Computed values

We ran a collision-limit estimate on r2SCAN-D4//PBE0-D3(BJ) on the gas-phase reaction Ta(NtBu)Me3 → Ta(NtBu)Me2 + Me (remark: not checked against measurements) and found that its upper-bound log10 k(p→∞) at 200 °C, with k in s⁻¹ is -16.7, its upper-bound log10 k(p→∞) at 300 °C, with k in s⁻¹ is -10.5 and its upper-bound log10 k(p→∞) at 400 °C, with k in s⁻¹ is -6.2.
We ran a collision-limit estimate on ωB97M-V//PBE0-D3(BJ) on the gas-phase reaction TaCl4(NEtMe) → TaCl3(NEtMe) + Cl (remark: not checked against measurements) and found that its upper-bound log10 k(p→∞) at 200 °C, with k in s⁻¹ is -22.8, its upper-bound log10 k(p→∞) at 300 °C, with k in s⁻¹ is -15.9 and its upper-bound log10 k(p→∞) at 400 °C, with k in s⁻¹ is -11.1.
We ran a collision-limit estimate on r2SCAN-D4//PBE0-D3(BJ) on the gas-phase reaction AlI → Al + I (remark: not checked against measurements) and found that its upper-bound log10 k(p→∞) at 200 °C, with k in s⁻¹ is -23.9, its upper-bound log10 k(p→∞) at 300 °C, with k in s⁻¹ is -17.1 and its upper-bound log10 k(p→∞) at 400 °C, with k in s⁻¹ is -12.3.
When the gas-phase reaction BMe → B + Me is calculated with a collision-limit estimate on ωB97M(2)//PBE0-D3(BJ) (remark: not checked against measurements), the upper-bound log10 k(p→∞) at 200 °C, with k in s⁻¹ is -26.5, the upper-bound log10 k(p→∞) at 300 °C, with k in s⁻¹ is -19.0 and the upper-bound log10 k(p→∞) at 400 °C, with k in s⁻¹ is -13.7.
When the gas-phase reaction Ga(guan) → Ga + guan (guan: N,N'-diisopropyl-2-dimethylamidoguanidinato) is calculated with a collision-limit estimate on CCSD(T)//PBE0-D3(BJ) (remark: not checked against measurements; the program warned about an electronic state), the upper-bound log10 k(p→∞) at 200 °C, with k in s⁻¹ is -25.3, the upper-bound log10 k(p→∞) at 300 °C, with k in s⁻¹ is -17.9 and the upper-bound log10 k(p→∞) at 400 °C, with k in s⁻¹ is -12.7.
When the gas-phase reaction Ti(NEtMe)(OMe)3 → Ti(NEtMe)(OMe)2 + OMe is calculated with a collision-limit estimate on ωB97M-V//PBE0-D3(BJ) (remark: not checked against measurements; unsure, as CCSD(T) disagrees), the upper-bound log10 k(p→∞) at 200 °C, with k in s⁻¹ is -23.2, the upper-bound log10 k(p→∞) at 300 °C, with k in s⁻¹ is -15.9 and the upper-bound log10 k(p→∞) at 400 °C, with k in s⁻¹ is -10.7.
We ran a collision-limit estimate on r2SCAN-D4//PBE0-D3(BJ) on the gas-phase reaction LaCp2Me → LaCp2 + Me (remark: not checked against measurements) and found that its upper-bound log10 k(p→∞) at 200 °C, with k in s⁻¹ is -10.1, its upper-bound log10 k(p→∞) at 300 °C, with k in s⁻¹ is -5.5 and its upper-bound log10 k(p→∞) at 400 °C, with k in s⁻¹ is -2.2.
We ran a collision-limit estimate on PBE0-D3(BJ) on the gas-phase reaction Al(EtCp)3 → Al(EtCp)2 + EtCp (remark: not checked against measurements) and found that its upper-bound log10 k(p→∞) at 200 °C, with k in s⁻¹ is -8.0, its upper-bound log10 k(p→∞) at 300 °C, with k in s⁻¹ is -2.9 and its upper-bound log10 k(p→∞) at 400 °C, with k in s⁻¹ is 0.7.